First-principles data

At the harmonic transition-state theory on rev-vdW-DF2 level, the reaction BOC(CH3)(CHC(CH3)(O))* → acac* + B* on Mo(110) (acac: acetylacetonate) (remark: this method missed its lab check on barriers) shows a log10 of the forward rate constant in s⁻¹ (200 °C) of 1.7, a log10 of the forward rate constant in s⁻¹ (300 °C) of 3.5, a log10 of the forward rate constant in s⁻¹ (400 °C) of 4.8 and a log10 of the backward rate constant in s⁻¹ (300 °C, per site at unit coverages) of 1.8.
At the harmonic transition-state theory on r2SCAN+rVV10//rev-vdW-DF2 level, dissociation of adsorbed cyclo[CH(CH2CH3)CH2CH2CH2CH2] into cyclo[C(CH2CH3)CH2CH2CH2CH2]* and H* on Ru(0001) (remark: the same calculation in rev-vdW-DF2 missed its lab check on barriers) shows a log10 of the forward rate constant in s⁻¹ (200 °C) of 5.4, a log10 of the forward rate constant in s⁻¹ (300 °C) of 6.6, a log10 of the forward rate constant in s⁻¹ (400 °C) of 7.5, a log10 of the backward rate constant in s⁻¹ (300 °C, per site at unit coverages) of 5.8 and a log10 of the reaction probability per collision from the gas (300 °C) of -0.8.